Compound & Space group & Case & Functional & Remark & Result & observed \\
\hline
CH3CH2I* dissociation to C2H5* + I* on PF3/Mo(110) with 3.6 PF3 species/nm² & - & supercell area of 1.12 nm² & RPBE//rev-vdW-DF2 & any barrier to entering the layer is left out; further bonds break past the saddle & E_TS − E(gas-phase reactant) -0.40 eV & - \\
Mo3Si & Pm-3n & Cd on Si's site, rich limits set by the pure elements or spontaneous vacancies, ignoring other compounds & optB86b-vdW on r2SCAN geometries & not checked against measurements & Cd impurity formation energy in the Mo-rich limit, referenced to bulk Cd 1.30 eV; Cd impurity formation energy in the Si-rich limit, referenced to bulk Cd 2.52 eV & - \\
amorphous SiO2 with an areal OH density of 4.1 groups/nm² & - & reaction O-H* + O-AlBr2* → (O)2AlBr* + HBr (later ligand exchange; following O-H* + AlBr3 → O-AlBr2* + HBr; the grafted Al is bonded to one O and one OH of the surface), 1.45 nm² supercell & ωB97M-V//r2SCAN+rVV10 with a CCSD(T) cluster correction & not checked against measurements; one patch of a glass that a learned potential made; other bonds change too & reaction energy ΔE_r to the isolated products 1.76 eV; energy change of reaction up to the adsorbed products 1.06 eV; product desorption energy 0.69 eV & - \\
amorphous Ga-Zn oxide (Ga:Zn = 1:1) & - & O atom (of a hydroxyl; neighbours Zn at 1.91 Å (which has 4 O), Zn at 1.99 Å (4 O), Ga at 2.35 Å (5 O); H at 0.993 Å; 0.99 Å from the defect) at interstitial H (charge +1; as a hydroxyl; nearest metals Zn at 2.2 Å, Zn at 2.5 Å, Ga at 2.7 Å, Zn at 2.7 Å and Ga at 2.8 Å) & HSE06 on r2SCAN geometries & such values missed their lab check; a learned potential made the glass; includes a lasting rearrangement of the glass; the sign means little, as η is near 1 & ¹⁷O NMR quadrupolar coupling parameter C_Q -4.37 MHz; asymmetry parameter η of the electric field gradient tensor 0.91 & - \\
reaction IrCl(CO)3* → Ir(CO)3* + Cl* on Si-terminated IrSi(011) (axes b < a < c) precovered with 7.6 CH3 per nm² & - & supercell area of 1.57 nm² & rev-vdW-DF2 & the saddle has no imaginary mode on a rigid slab; the surface itself rearranges; the layer rearranges into a higher form than its reference, and a lower one may exist & TS Ir···Cl distance (bond cleavage) 3.11 Å; Bader charge on the adsorbate in the transition state (net) -1.60 e; ΔE_ZPE‡ for the forward reaction 0.01 eV & - \\
interstitial O near the interface of Al2O3 on Al0.25Ga0.75N(0001) & - & 0.9 Å into the amorphous Al2O3 from interface 1, the Ga face, (0001), of Al0.25Ga0.75N against Al2O3, bonded to 3 Al at charge +1, bonded to 3 Al at charge -2 & r2SCAN meta-GGA & one site in one model; a metastable level in HSE06; the defect moves or rebonds away from this site; the same calculation in HSE06 missed its lab check & trap energy E_T − E_V for the 0/-1 transition, with respect to the Al0.25Ga0.75N valence band 1.18 eV & - \\
Si–O bond-breaking reaction of HF with the tin silicate cluster Si(OH)3-OSn(OH)3 in water & - & 3 added explicit waters, c(etchant) = 1 mol/L, along the associative path & ωB97M-V/C-PCM//B3LYP-D4 & this method missed its lab check; includes the metal's uptake of water; the metal may hold too few waters; forms with a further bridge, which can be much lower, were left out & Gibbs free energy of the product complex relative to the separated reactants at 25 °C -48.0 kJ mol⁻¹ & - \\
interstitial H near the interface of Al2O3 on 4H-SiC(0001) & - & 0.2 Å into the amorphous Al2O3 from interface 2, the C face, (000-1), of 4H-SiC against Al2O3, bonded to 1 C at charge +1, bonded to 1 C at charge -1 & HISS & one site in one model; shallow levels aren't counted; includes a wider rearrangement of the stack & stable charge state in the p-type limit (E_F at the top of the 4H-SiC valence band) 1 e; defect charge state with the Fermi level at the conduction band edge of 4H-SiC -1 e & - \\
RP Sr4Zr3O10 & - & (001) thin film, +2% in-plane biaxial strain, P21/c, ideal Ruddlesden-Popper setting with a ≤ b & GGA-PBEsol & the same calculation in r2SCAN+rVV10 missed its lab check; the Ruddlesden-Popper cell can't hold tilts that may lower it; r2SCAN+rVV10 missed a lab check of how strain shifts anatase's soft mode & soft TO mode frequency for E ∥ a 104 cm-1; soft-mode frequency along the b axis 104 cm-1; soft-mode frequency along the c axis 127 cm-1; soft-mode fraction of the ionic dielectric constant along a 0.37; relative contribution of the soft mode to the lattice dielectric constant along b 0.37; soft-mode fraction of the ionic dielectric tensor component ε_ion,cc 0.13 & - \\
bare, unpassivated (110) NiAl & - & Ta atom (in a molecule with no bond to the surface; bonded to 5 N) of intact adsorbed Ta(NMe2)5, adsorbed at a surface density of 1.08 × 10¹⁴ per cm² & PBEsol ΔSCF on r2SCAN+rVV10 geometries & its lab check passed, but had no case like this; its calibration, in a metal, may not carry over; a charge-transfer final state, so the main line may lie higher; less sure for a transition metal in a compound & Ta 4f7/2 binding energy (referenced to the Fermi level, calibrated to one measured line) 23.81 eV & - \\
antiferrodistortive STO & - & titanium-site rhenium (Re_Ti), total spin moment of 0 μB in the +3 charge state and 1 μB in the +2 charge state & DD-r2SCAN & the carrier changes its orbital on the way; depends on the cell's size; may include a distortion of the host itself; from an extrapolated curve; such barriers missed their lab check, and real ones can be far lower & ΔE_b for electron capture, q = +3 (classical, from potential energy curves along the configuration coordinate) 0.10 eV & - \\
sphalerite-structure Zn0.67Mg0.33O:Sr (4.17 at.% of cations) & - & no applied stress, one SQS realization with cell contents Zn30Mg16Sr2O48 & GGA-PBEsol & not checked against measurements & total energy relative to the wurtzite structure 25.5 meV per formula unit & - \\
thermal ALD of CoSi2 on Si-terminated CoSi2(111) from CoH(PF3)4, then SiH4 & - & doses: 10 Pa for 2 s then 100 Pa for 10 s, with 5 s purges & a mean-field microkinetic model on rev-vdW-DF2 (worse than guessing on published processes) & this model missed its lab check; growth from the precursor alone may be false; no growth of CoSi2; that may be false, as this functional puts deposition too far uphill & net Co gain per ALD cycle at a substrate temperature of 100 °C 0.00 atoms/nm²; net Si gain per ALD cycle at a substrate temperature of 100 °C 0.00 atoms/nm²; net Co gain per ALD cycle at a substrate temperature of 200 °C 0.00 atoms/nm²; net Si gain per ALD cycle at a substrate temperature of 200 °C 0.00 atoms/nm²; net Co gain per ALD cycle at a substrate temperature of 300 °C 0.022 atoms/nm²; net Si gain per ALD cycle at a substrate temperature of 300 °C 0.044 atoms/nm² & - \\
dimerized Si(100) (2×1) with a single H chemisorbed on every dimer atom & - & one impact of a neutral 25 eV H atom, normal incidence, aimed 0.1 Å from the highest Si atom, on a line passing 0.58 Å from an H 1.4 Å above the top and 0.10 Å from an Si at the top, slab at 0 K & r2SCAN molecular dynamics & not checked against measurements; the pseudopotentials make the closest collision's repulsion too low; a longer run might end differently; one trajectory, not a mean & residual broken-bond count in the slab 0.00 & - \\
Co (cobalt) & #194 & (40-43) facet, unreconstructed stepped surface, (10-11) terraces with closely spaced top two planes, PBEsol minimum-energy edge termination with 8-fold coordinated Co as its least coordinated atom & RPBE on rescaled PBEsol geometries & not checked against measurements & work function 4.57 eV & Co (phase not stated): work function 5 eV (typical literature value) \\
wurtzite zinc oxide & - & zinc-site lead (Pb_Zn), charge +1, spin 1/2, about C3v symmetry, nucleus: Zn with 4 O at 1.97 to 1.98 Å, 5.24 Å from the atom with the most spin & HSE06 hybrid DFT & the isotropic part lacks core polarization & smallest-magnitude principal value of the ⁶⁷Zn hyperfine tensor -0.68 MHz; intermediate-magnitude principal value of the ⁶⁷Zn hyperfine tensor -0.89 MHz; largest-magnitude principal value of the ⁶⁷Zn hyperfine tensor -0.89 MHz & - \\
Si substituting for Al at the coincidence interface of NiAl(110) with N-terminated wurtzite AlN(000-1) & - & one solute atom per 0.93 nm², with AlN strained 3.7% and -2.7% to fit a 8:11 surface-cell match at 12.4° rotation & r2SCAN meta-GGA & this method missed its lab check; an idealized interface, with no sites tried inside the AlN; the conductor would break within itself first & Rice-Wang change in work of separation per solute atom, solute on the NiAl fracture surface (negative if embrittling) -0.11 eV; ΔW_sep/A, solute on the NiAl fracture surface -0.02 J/m² & - \\
Ta2N (ditantalum nitride) & #164 & random substitution of nitrogen by fluorine, 3.0 defects per 100 lattice sites, i.e. 9% of the N sublattice, static lattice, directionally averaged & LDA + Kubo-Greenwood on PBEsol geometries & many defects may have changed form on relaxing & ρ_0 64.5 μΩ cm; concentration-normalised residual resistivity of the defects 21 μΩ cm per % of sites & - \\
O at the grain boundary of a Σ3 (112)[1-10] symmetric tilt bicrystal of fcc Ir & - & interstitial segregant, 2.76 atoms/nm² of boundary & PBEsol + Landauer transport & the same calculation in r2SCAN missed its lab check on pure metals' clean boundaries; may not be converged & additional specific resistance due to the solute -0.019 fΩ m²; area-specific resistance 0.544 fΩ m²; electron reflection coefficient R (mean) 52.2 %; Landauer conductance per unit cross-sectional area 0.9594 ×10¹⁵ S/m² & - \\
Ga_As near the Al2O3/cation-terminated In0.5Ga0.5As(001) interface & - & cation-terminated In0.5Ga0.5As(001)/Al2O3, lower face, interface 2, 0.7 Å inside the In0.5Ga0.5As, 2 Ga + 2 In site coordination & TASK & one site in one model; includes a wider rearrangement of the stack; the defect moves or rebonds away from this site; not converged with the cell's size; the same calculation in HSE06 missed its lab check & U_eff = E(q+1) + E(q−1) − 2E(q) at q = +1 -0.37 eV & - \\
hydroxylated (-111) facet of m-HfO2 bearing 2.3 terminal and 2.3 bridging OH groups plus 2.3 adsorbed H2O per nm² & - & surface Hf atom (bonded to 6 O, and to O of the adsorbate; 2.0 Å below the adsorbate-free surface's top heavy atom) beside intact adsorbed acetylacetone (enol), adsorbed at a surface density of 0.76 × 10¹⁴ per cm² & r2SCAN ΔSCF on r2SCAN+rVV10 geometries & its lab check passed, but had no case like this; its calibration, in a metal, may not carry over; at best metastable, as a reacted form is lower; less sure for a transition metal in a compound & Hf 4f7/2 BE (vs. E_vac of the adsorbate-free surface, one-point calibration to experiment) 21.13 eV & - \\
gaseous HfCl2(NEt2) & - & name: dichloro(diethylamido)hafnium & G0W0@ωB97X-D3(BJ)//ωB97X-D3(BJ) & not checked against measurements & negative of the energy of occupied level 1 relative to vacuum, counted from the highest, degenerate levels grouped 7.0 eV; negative of the energy of occupied level 2 relative to vacuum, counted from the highest, degenerate levels grouped 9.1 eV; negative of the energy of occupied level 3 relative to vacuum, counted from the highest, degenerate levels grouped 11.3 eV; negative of the energy of occupied level 4 relative to vacuum, counted from the highest, degenerate levels grouped 11.6 eV; negative of the energy of occupied level 5 relative to vacuum, counted from the highest, degenerate levels grouped 11.8 eV; negative of the energy of occupied level 6 relative to vacuum, counted from the highest, degenerate levels grouped 12.1 eV & - \\
zinc-blende GaAs & F-43m & As on Ga's site next to B on Ga's site, charge +1, spin 1/2, about Cs symmetry, nucleus: As with 3 Ga at 2.46 to 2.47 Å and 1 As at 2.57 Å, 4.5 Å from the atom with the most spin & r2SCAN on HSE06 geometries & - & C_Q(⁷⁵As) 121 MHz; N↑ − N↓ in the atom's Voronoi cell 0.210 electrons & - \\
diamond-cubic germanium & - & titanium interstitial (Ti_i), at the measured lattice, charge +2, spin 1, about C3v symmetry, nucleus: Ge with 4 Ge at 2.44 to 2.52 Å and 1 Ti at 2.92 Å, 2.92 Å from the atom with the most spin, mean of 3 alike & r2SCAN on HSE06 geometries & a mean over unlike nuclei or directions & N↑ − N↓ in the atom's Voronoi cell 0.080 electrons & - \\